Computed values

LDA run on Al3NiPt4 (I4/mmm, #139) (remark: doubtful: it includes the strain energy of another functional's geometry) finished: NiPt–AlPt mixing energy (P4/mmm endmembers as reference) = -121.3 meV atom⁻¹